DFT results

Calculations on gaseous Ni(OMe)2⁺ (quartet, cation of: dimethoxonickel) with ωB97X-D3(BJ) (remark: a ground state's spin is unsure) yield a shortest center-to-ligand Ni-O distance of 1.699 Å, a maximum centre-to-ligand Ni–O distance of 1.751 Å and a θ(O–Ni–O) of 169 degrees.
With r²SCAN + T-matrix and Boltzmann transport, we obtain for substitutional As on the In site in ZnInGaO4 (R3m) (direction-averaged, ordered cell, neutral charge state) (remark: this method missed its lab check; the real, disordered material conducts heat much less well) a defect concentration nd that lowers κL by 10% at 300 K of 4.9e+19 per cm³.
Calculations on Ti substitutional for Al at the θ-CuAl2 (211) twin boundary (0.74 nm² per solute atom) with r²SCAN (remark: not checked against measurements) yield a solute segregation energy to the energetically preferred site from a substitutional site in bulk CuAl2 (negative if bound) of -0.57 eV.
Calculations on the gas-phase reaction SiI3N(CH3)2 → SiIN(CH3)2 + I2 with CCSD(T)//PBE0-D3(BJ) (remark: not checked against measurements) yield an enthalpy of reaction at 298 K of 268.4 kJ/mol.
With rev-vdW-DF2 on r²SCAN+rVV10 geometries, we obtain for one NH3 molecule in amorphous SiO2 with one OH group per six Si atoms (Si36O75H6 model) (most stable location in one simulation box, center-to-nearest-atom distance in undisturbed glass: 2.52 Å, shortest contact: N···H 1.65 Å) (remark: not checked against measurements; the glass is a bond-switching model) an incorporation energy E_inc (free-gas reference, negative means bound) of -0.71 eV.
Calculations on the third transition state for Si–N bond breaking in silicon nitride wet etching by aqueous H2SO4 (cluster model Si(NH2)3-NHSiH3) (3 further explicit waters, etchant at 1 mol/L, its parts already together, associative path; at this point: H transfer) with B3LYP-D4/C-PCM yield an internuclear distance of the scissile Si–N bond to the leaving group of 1.726 Å and a magnitude of the imaginary frequency ν‡ of 318 1/cm.
Calculations on the gas-phase reaction Ga(CH3)3 + HI → Ga(CH3)2I + CH4 with PW6B95-D3(BJ)//ωB97X-D3(BJ) yield a ΔH_rxn at 298 K of -165.0 kJ/mol.
Calculations on V_O in a-In-Ga-O (In:Ga = 2:1) (sample #1, 180 atoms) with HSE (remark: a learned potential made the glass; not checked against measurements) yield a long-range migration barrier from the lowest-energy site, charge state +2 of 1.23 eV.
With harmonic transition-state theory on RPBE//rev-vdW-DF2, we obtain for the reaction H2O* + I* → HI* + OH* on Si-terminated NbSi2(10-12) a log10 of the forward rate coefficient in s⁻¹ per surface site at 200 °C, for unit coverages of the reactants of 3.5, a log10 of the forward rate coefficient in s⁻¹ per surface site at 300 °C, for unit coverages of the reactants of 4.9, a log10 of the forward rate coefficient in s⁻¹ per surface site at 400 °C, for unit coverages of the reactants of 5.9 and a log₁₀(k_−1/s⁻¹), reverse step, per site with θ = 1 for each reacting adsorbate, T = 300 °C of 9.9.
Calculations on a surface W atom (bonded to 10 W, and to N of the adsorbate; 0.1 Å above the adsorbate-free surface's top heavy atom; one of 2 alike) beside intact adsorbed N2H4 on clean W(110) (coverage 0.88 × 10¹⁴ cm⁻²) with r²SCAN+rVV10 yield a min. W-W bond distance of 2.71 Å, a longest W–W bond of 3.21 Å and a r(W_surf–N_ads) of 2.28 Å.
With RPBE on rescaled r²SCAN geometries, we obtain for a free-standing (010) slab, 1.84 nm thick, of NiSi (Pnma) (thickness: 11 atomic layers, top-side adsorbate: ordered F at 3.5 atoms/nm², temperature: 300 K, transport direction: [100]) (remark: not checked against measurements) a Sharvin conductance per width GSh/W at a Fermi-level offset of -0.2 eV of 11.2 G₀/nm, a Sharvin conductance per width GSh/W at a Fermi-level offset of -0.1 eV of 11.4 G₀/nm, a Sharvin conductance per width GSh/W at a Fermi-level offset of +0.1 eV of 13.3 G₀/nm and a Sharvin conductance per width GSh/W at a Fermi-level offset of +0.2 eV of 12.6 G₀/nm.
Calculations on the coincidence interface of Rh(111) with Si-terminated 3C-SiC(111) (lattices matched 4:3 by surface cells, in-plane rotation 30°, SiC lattice strained to fit by 0.7% and 0.7%) with GGA-PBEsol (remark: the same calculation in r2SCAN missed its lab check; an idealized interface) yield an interfacial adhesion energy of 4.82 J/m².
Calculations on an isolated Ga⁰–Ba⁰ atom pair (lowest electronic state found, head-on collision, vs. center-of-mass energy) with scalar-relativistic PBE0 (remark: not checked against measurements) yield a r_min at 1 eV of 2.289 Å, a r_min at 3 eV of 2.086 Å, a r_min at 10 eV of 1.779 Å, a r_min at 30 eV of 1.481 Å, a r_min at 100 eV of 1.158 Å and a r_min at 300 eV of 0.899 Å.
With transition-state theory on r²SCAN+rVV10, we obtain for the etch step (*O)3Si(OH) + HF(g) → (*O)3SiF + H2O(g) (HF replacing OH) on amorphous SiO2 with 4.1 OH per nm² (at a site where one Si atom starts bonded to O at 1.60, O at 1.63, O at 1.64, O at 1.64 Å, 1.45 nm² cell) (remark: this method missed its lab check on barriers; one patch of a glass that a learned potential made; one site of one small amorphous model; the surface is metastable, as it has a lower form) a log10 of the rate per vacant site in s⁻¹ for barrier crossing from the gas phase, 1 Torr and 25 °C of -8.6, a log10 of the rate per vacant site in s⁻¹ for barrier crossing from the gas phase, 1 Torr and 250 °C of -3.9, a log10 of the rate per vacant site in s⁻¹ for barrier crossing from the gas phase, 1 Torr and 600 °C of -1.3, a log10 k_ads→TS (s⁻¹) at 25 °C, adsorbed state as reactant of -7.1, a log10 k_ads→TS (s⁻¹) at 250 °C, adsorbed state as reactant of 1.3 and a log10 k_ads→TS (s⁻¹) at 600 °C, adsorbed state as reactant of 5.7.
Calculations on a vacuum-separated HfO2 (011) slab containing 8 cation planes and constructed from the non-centrosymmetric orthorhombic structure (space group Pca2_1) (top and bottom surfaces each with 3 NH replacing oxygen per 37 Å² cell, polar direction c) with r²SCAN+rVV10 (remark: not checked against measurements) yield a relaxation of the metal-layer spacing d_7,8 compared with the bulk crystal (first layer on the positive side of the polarization) of -11.1 %.
Calculations on NH3 adsorbed on Ru(0001) precovered with 2.0 tmm per nm² (1.02 nm² cell, tmm: trimethylenemethane) with rev-vdW-DF2 yield a net QTAIM charge on the adsorbate of 0.10 e, a ΔWF on adsorption of -0.54 eV and a highest-frequency harmonic mode of the adsorbate of 3417 1/cm.
With DD-PBE0, we obtain for hydrogen interstitial defect in amorphous In-Ga-Zn oxide of metal composition In:Ga:Zn = 5:1:3 (site average) (remark: a learned potential made the glass; not checked against measurements) a minimum activation energy for a single proton jump to another O, charge state +1 of 0.74 eV.
Calculations on an O atom (bonded to 4 In; 2.75 Å from the defect) at interstitial H (charge -1; as H on metal; nearest metals In at 1.8 Å, In at 2.3 Å, In at 2.5 Å, In at 2.5 Å and In at 3.2 Å) in am-In2O3 with r²SCAN (remark: not checked against measurements; a learned potential made the glass; usually not the lowest form at this charge; without the cell's charged background, about 0.2 eV higher per unit of positive charge; with the core hole its sign may differ) yield an initial-state O 1s binding energy relative to the average for oxygen in the defect-free film of -0.56 eV and an initial-state O 1s core-level shift (CLS) from the same atom's binding energy in the pristine structure of 0.17 eV.
With PBE0-D3(BJ)//ωB97X-D3(BJ), we obtain for the gas-phase dissociative ionization e⁻ + SnHI2 → SnHI + I⁺ + 2 e⁻ (remark: not checked against measurements) a thermochemical onset at 0 K of 11.86 eV.
Calculations on substitutional Cl on the Al site in Al3Ti (I4/mmm) (Al(4d) site in the D0_22 phase) with PBEsol + defect scattering theory (remark: not checked against measurements) yield a direction-averaged residual resistivity per atomic percent in the dilute limit of 13.0 μΩ cm per at.%.
With TASK on r²SCAN+rVV10 geometries, we obtain for 2H-MoSe2 (P63/mmc) with Br on 1.56% of the Se sites (5.0×10²⁰ cm⁻³) (bulk layered crystal, periodic array of neutral dopants, at the undoped r2SCAN+rVV10 lattice, no spin-orbit coupling) (remark: not checked against measurements; its carriers are neither clearly free nor bound; the conduction band edge is ill-defined) a doping-induced shift of the lowest majority-spin CBM sublevel of -0.211 eV, a spectral weight of the lowest-energy component of the split conduction band edge Ec for majority-spin electrons of 18 %, a 2nd-lowest majority-spin CBM sublevel shift (doped minus undoped) of -0.091 eV, a spectral weight of the second-lowest level into which the conduction band edge splits (majority spin) of 23 %, a shift on doping of the third-lowest level into which the conduction band edge splits (majority spin) of -0.024 eV and a spectral weight of the third-lowest level into which the conduction band edge splits (majority spin) of 37 %.
Calculations on the reaction SiFI2* → SiI2* + F* on Ni-terminated δ-Ni2Si(100) (axes b < a < c) with r²SCAN+rVV10//rev-vdW-DF2 (remark: the same calculation in rev-vdW-DF2 missed its lab check) yield a forward activation barrier from the adsorbed reactant of 1.78 eV.
With HSE06+rVV10 on r²SCAN+rVV10 geometries, we obtain for one sodium atom on a suspended hexagonal BN single layer with one boron monovacancy (adsorption configuration, supercell of 71 atoms excluding the adatom) a HOMO level, with the atom-side vacuum level as zero of -5.70 eV and an energy of the lowest unoccupied state referenced to the atom-side vacuum level of -3.10 eV.
With r²SCAN, we obtain for B dopant on the C sublattice at the Si core of the 90° Shockley partial on the basal plane in SiC (P63mc) (4H polytype, Burgers vector 1/3⟨1-100⟩, line along ⟨11-20⟩, glide plane (0001), core structure: glide set, with the double-period reconstruction, one defect per 12.3 Å of line) a distance between B and its closest neighboring atom at the core, charge -1 of 1.95 Å, a net atomic charge of B at the dislocation core from Löwdin population analysis, charge state -1 of -1.08 e, a distance of the lowest-energy site from the dislocation core centre, charge state -1 of 3.1 Å and a percentage excess in Voronoi volume, in the pristine core, at its preferred site in charge state -1 of 13.0 %.